First-principles data

At the HISS level, an O vacancy near the interface between monoclinic HfO2(001) and amorphous SiO2, HfO2 on top (0.7 Å from interface 1 in m-HfO2) (remark: one site in one model; a metastable level in HSE06; the defect moves or rebonds away from this site; its rebonding leaves an atom further out short of a bond; the same calculation in HSE06 missed its lab check) shows a (+1/0) charge transition level above the VBM of monoclinic HfO2 of 5.22 eV.